We ran PBEsol on B_Si in 3C-silicon carbide (defect charge of -1) and found that its isotropic on-site force constant of B is 16.0 eV/Å².